First-principles data

compound, space group, method, remark, formation energy per atom [eV atom⁻¹]
Ta2TiSi3C6, P3m1, DFT (LDA), doubtful: it includes the strain energy of another functional's geometry, 0.0